{"formula": "B-Ta2O5", "sg": "C2/c", "case": "Fe on Ta's site", "xc": "DD-RSH-CAM", "minimum Fe–O interatomic distance in charge state -3 [Å]": 1.97, "off-center displacement of Fe (charge state -3) [Å]": 0.05}